According to LDA on r²SCAN+rVV10 geometries, a free-standing Hf0.5Zr0.5O2 slab (parent phase: tetragonal P42/nmc, orientation: (100), cation layers: 8) (indexed on a 3.6 × 3.6 × 5.2 Å cell, Hf and Zr in alternate planes, with 1 HF taken up on each face per 37 Å² cell) (remark: not checked against measurements; the bare film is only metastable; it may have no barrier to the lower form; only metastable) has an energy change from the bare film (per HF taken up, negative if favorable) of -3.062 eV.
At the HSE06 hybrid DFT level, substitutional Se (Se_C) in cubic C [Fd-3m] (net spin 1 μB at charge -1 and 0 μB at charge -2, in a metastable form at charge -1) (remark: such values missed their lab check) shows a relaxation energy (charge -1, from the geometry of charge -2) of 0.65 eV, a Huang Rhys factor (charge -1, from the geometry of charge -2) of 12, an effective phonon energy (charge -1, along the -1/-2 configuration coordinate) of 55 meV, a relaxation energy (charge -2, from the geometry of charge -1) of 0.69 eV, a Huang Rhys factor (charge -2, from the geometry of charge -1) of 13 and an effective phonon energy (charge -2, along the -1/-2 configuration coordinate) of 53 meV.
At the optB88-vdW//rev-vdW-DF2 level, Mo(NH3)(PF3)5* → Mo(NH2)(PF3)5* + H* on the Mo/N-terminated β-Mo2N(001) surface (remark: the same calculation in rev-vdW-DF2 missed its lab check) shows an activation barrier from the adsorbed reactant of 0.66 eV.
At the r2SCAN meta-GGA level, (001) cleavage of orthorhombic ZrSi2 [Cmcm] (C49 structure, axes c < a < b) (remark: this method missed its lab check; leaves out plastic flow and lattice trapping) shows a Griffith mode-I fracture toughness (lowest over the crack front's directions) of 0.90 MPa m^0.5 and a Griffith mode-I fracture toughness (highest over the crack front's directions) of 0.93 MPa m^0.5.
According to r²SCAN+rVV10, the reaction O-Ta(NtBu)(NEt2)2* + H2O → O-Ta(NtBu)(NEt2)(OH)* + HNEt2 (co-reactant's ligand exchange; following O-H* + Ta(NtBu)(NEt2)3 → O-Ta(NtBu)(NEt2)2* + HNEt2; the grafted Ta is bonded to one O and two OH of the surface) on (0001) surface of α-Al2O3, hydroxylated with 15.3 bridging OH per nm² (1.37 nm² cell) (remark: not checked against measurements; includes a rearrangement of the surface) has an adsorption energy before reaction (negative if bound) of -0.79 eV.
At the r²SCAN+rVV10 level, the band of the antisymmetric N-C stretch of CH3 bonded to N (mixed with the rock of CH3 bonded to N; one mode per cell) at the reacting site before the step NMe2* → NMe* + CH3* (earlier: NMe2 is adsorbed alone) on Ru(0001) with no preadsorbed species (1.0 nm² cell) shows a mean length of the stretching bonds of 1.464 Å, a Cartesian force constant between the bond's two atoms (along the bond) of 18.3 eV/Å² and a share of the named motion in the band of 62 %.
At the PBEsol on HSE06 geometries level, a Mn dopant on a Ga site (Mn_Ga) in GaP (charge 0, spin 2, about C3v symmetry, nucleus: Ga with 4 P at 2.36 to 2.37 Å, 3.82 Å from the atom with the most spin, mean of 3 alike) shows a net spin on the atom (in its Voronoi cell) of 0.007 electrons.
According to rev-vdW-DF2, the loss of one F atom from adsorbed SiHF2 to the Co/Si-terminated CoSi2(110) surface, leaving SiHF* and F* (remark: not checked against measurements) has a reaction energy (each species adsorbed separately) of 0.36 eV.